Ca2IrAu3Ga4 (P-4m2) | r2SCAN | imaginary dielectric function ε2 (interband only) at 0.5 eV: 54 | imaginary dielectric function ε2 (interband only) at 0.75 eV: 53 | imaginary dielectric function ε2 (interband only) at 1 eV: 48 | imaginary dielectric function ε2 (interband only) at 1.25 eV: 36 | imaginary dielectric function ε2 (interband only) at 1.5 eV: 26 | imaginary dielectric function ε2 (interband only) at 2 eV: 16
BaVN3 (P21/m) | r2SCAN | imaginary dielectric function ε2 (interband only) at 0.5 eV: 3.8 | imaginary dielectric function ε2 (interband only) at 0.75 eV: 5.0 | imaginary dielectric function ε2 (interband only) at 1 eV: 5.5 | imaginary dielectric function ε2 (interband only) at 1.25 eV: 7.7 | imaginary dielectric function ε2 (interband only) at 1.5 eV: 11 | imaginary dielectric function ε2 (interband only) at 2 eV: 8.5
ordered HfGe0.5Si0.5 (Amm2) | r2SCAN | imaginary dielectric function ε2 (interband only) at 3 eV: 15 | imaginary dielectric function ε2 (interband only) at 5 eV: 12
AuGe2SiP4 (Fmm2) | r2SCAN | imaginary dielectric function ε2 (interband only) at 3 eV: 15 | imaginary dielectric function ε2 (interband only) at 5 eV: 11
LaRh2AsP (P4/nmm) | r2SCAN | imaginary dielectric function ε2 (interband only) at 3 eV: 11 | imaginary dielectric function ε2 (interband only) at 5 eV: 9.6
BiHfSnO6 (P42nm) | r2SCAN | imaginary dielectric function ε2 (interband only) at 3 eV: 1.3 | imaginary dielectric function ε2 (interband only) at 5 eV: 2.6
ZrCuAu (I4mm) | r2SCAN | imaginary dielectric function ε2 (interband only) at 0.5 eV: 31 | imaginary dielectric function ε2 (interband only) at 0.75 eV: 29 | imaginary dielectric function ε2 (interband only) at 1 eV: 33 | imaginary dielectric function ε2 (interband only) at 1.25 eV: 25 | imaginary dielectric function ε2 (interband only) at 1.5 eV: 22 | imaginary dielectric function ε2 (interband only) at 2 eV: 25
Sr2LaGaO (P4/mmm) | r2SCAN+rVV10 | imaginary dielectric function ε2 (interband only) at 0.5 eV: 24 | imaginary dielectric function ε2 (interband only) at 0.75 eV: 17 | imaginary dielectric function ε2 (interband only) at 1 eV: 19 | imaginary dielectric function ε2 (interband only) at 1.25 eV: 19 | imaginary dielectric function ε2 (interband only) at 1.5 eV: 20 | imaginary dielectric function ε2 (interband only) at 2 eV: 15
Y2Ag2Au (I4/mmm) | r2SCAN | imaginary dielectric function ε2 (interband only) at 0.5 eV: 30 | imaginary dielectric function ε2 (interband only) at 0.75 eV: 47 | imaginary dielectric function ε2 (interband only) at 1 eV: 16 | imaginary dielectric function ε2 (interband only) at 1.25 eV: 14 | imaginary dielectric function ε2 (interband only) at 1.5 eV: 15 | imaginary dielectric function ε2 (interband only) at 2 eV: 14
TiTaMnFe (F-43m) | r2SCAN | imaginary dielectric function ε2 (interband only) at 3 eV: 28 | imaginary dielectric function ε2 (interband only) at 5 eV: 20
Sr2Cu3ZnAl4 (P-4m2) | r2SCAN | imaginary dielectric function ε2 (interband only) at 3 eV: 5.0 | imaginary dielectric function ε2 (interband only) at 5 eV: 4.8
Ca3YRh8 (R3m) | r2SCAN | imaginary dielectric function ε2 (interband only) at 3 eV: 13 | imaginary dielectric function ε2 (interband only) at 5 eV: 5.7
La2Ag6Zn3 (P-62m) | r2SCAN | imaginary dielectric function ε2 (interband only) at 3 eV: 7.7 | imaginary dielectric function ε2 (interband only) at 5 eV: 6.4
ZrTa2Ir9 (P4/mmm) | r2SCAN | imaginary dielectric function ε2 (interband only) at 3 eV: 33 | imaginary dielectric function ε2 (interband only) at 5 eV: 14
LaNiP2 (I-4m2) | r2SCAN | imaginary dielectric function ε2 (interband only) at 3 eV: 10 | imaginary dielectric function ε2 (interband only) at 5 eV: 7.9
In8IrO8 (Fm-3m) | r2SCAN | imaginary dielectric function ε2 (interband only) at 0.5 eV: 4.5 | imaginary dielectric function ε2 (interband only) at 0.75 eV: 8.1 | imaginary dielectric function ε2 (interband only) at 1 eV: 6.1 | imaginary dielectric function ε2 (interband only) at 1.25 eV: 2.1 | imaginary dielectric function ε2 (interband only) at 1.5 eV: 0.56 | imaginary dielectric function ε2 (interband only) at 2 eV: 1.4
HfZnAl (P-6m2) | r2SCAN | imaginary dielectric function ε2 (interband only) at 3 eV: 16 | imaginary dielectric function ε2 (interband only) at 5 eV: 13
Y3Cu8Zn3 (Immm) | r2SCAN | imaginary dielectric function ε2 (interband only) at 3 eV: 8.0 | imaginary dielectric function ε2 (interband only) at 5 eV: 4.8
EuYRh2B2N2 (P4mm) | r2SCAN | imaginary dielectric function ε2 (interband only) at 3 eV: 9.4 | imaginary dielectric function ε2 (interband only) at 5 eV: 5.6
LaY2Mg3 (P4/mmm) | r2SCAN | imaginary dielectric function ε2 (interband only) at 0.5 eV: 42 | imaginary dielectric function ε2 (interband only) at 0.75 eV: 29 | imaginary dielectric function ε2 (interband only) at 1 eV: 28 | imaginary dielectric function ε2 (interband only) at 1.25 eV: 29 | imaginary dielectric function ε2 (interband only) at 1.5 eV: 23 | imaginary dielectric function ε2 (interband only) at 2 eV: 17
TiNbFeCo (F-43m) | r2SCAN | imaginary dielectric function ε2 (interband only) at 0.5 eV: 77 | imaginary dielectric function ε2 (interband only) at 0.75 eV: 32 | imaginary dielectric function ε2 (interband only) at 1 eV: 22 | imaginary dielectric function ε2 (interband only) at 1.25 eV: 22 | imaginary dielectric function ε2 (interband only) at 1.5 eV: 27 | imaginary dielectric function ε2 (interband only) at 2 eV: 26
La3Cu2Sn4 (C2/m) | r2SCAN | imaginary dielectric function ε2 (interband only) at 3 eV: 15 | imaginary dielectric function ε2 (interband only) at 5 eV: 9.2
Sr2RhPt3Ga4 (P-4m2) | r2SCAN | imaginary dielectric function ε2 (interband only) at 0.5 eV: 74 | imaginary dielectric function ε2 (interband only) at 0.75 eV: 69 | imaginary dielectric function ε2 (interband only) at 1 eV: 41 | imaginary dielectric function ε2 (interband only) at 1.25 eV: 30 | imaginary dielectric function ε2 (interband only) at 1.5 eV: 24 | imaginary dielectric function ε2 (interband only) at 2 eV: 17
SrRhGe3 (I4mm) | r2SCAN | imaginary dielectric function ε2 (interband only) at 3 eV: 16 | imaginary dielectric function ε2 (interband only) at 5 eV: 7.1
Ba5Ga5Ge (P-6m2) | r2SCAN | imaginary dielectric function ε2 (interband only) at 0.5 eV: 7.9 | imaginary dielectric function ε2 (interband only) at 0.75 eV: 16 | imaginary dielectric function ε2 (interband only) at 1 eV: 20 | imaginary dielectric function ε2 (interband only) at 1.25 eV: 28 | imaginary dielectric function ε2 (interband only) at 1.5 eV: 20 | imaginary dielectric function ε2 (interband only) at 2 eV: 20
Mg3Ni2Ga3 (Cmcm) | r2SCAN | imaginary dielectric function ε2 (interband only) at 3 eV: 15 | imaginary dielectric function ε2 (interband only) at 5 eV: 4.8
Au5Sb (C2/m) | r2SCAN | imaginary dielectric function ε2 (interband only) at 0.5 eV: 67 | imaginary dielectric function ε2 (interband only) at 0.75 eV: 52 | imaginary dielectric function ε2 (interband only) at 1 eV: 37 | imaginary dielectric function ε2 (interband only) at 1.25 eV: 30 | imaginary dielectric function ε2 (interband only) at 1.5 eV: 28 | imaginary dielectric function ε2 (interband only) at 2 eV: 21
Ba2Au5Ga5 (Amm2) | r2SCAN | imaginary dielectric function ε2 (interband only) at 3 eV: 12 | imaginary dielectric function ε2 (interband only) at 5 eV: 5.3
BaNi2As2 (C2/c) | r2SCAN | imaginary dielectric function ε2 (interband only) at 0.5 eV: 60 | imaginary dielectric function ε2 (interband only) at 0.75 eV: 36 | imaginary dielectric function ε2 (interband only) at 1 eV: 27 | imaginary dielectric function ε2 (interband only) at 1.25 eV: 20 | imaginary dielectric function ε2 (interband only) at 1.5 eV: 15 | imaginary dielectric function ε2 (interband only) at 2 eV: 9.4
YScCuAl (F-43m) | r2SCAN | imaginary dielectric function ε2 (interband only) at 3 eV: 11 | imaginary dielectric function ε2 (interband only) at 5 eV: 6.4
MnFe7 (I4/mmm) | r2SCAN | imaginary dielectric function ε2 (interband only) at 3 eV: 15 | imaginary dielectric function ε2 (interband only) at 5 eV: 6.3
FeRhAl2 (P4/mmm) | r2SCAN | imaginary dielectric function ε2 (interband only) at 3 eV: 12 | imaginary dielectric function ε2 (interband only) at 5 eV: 9.0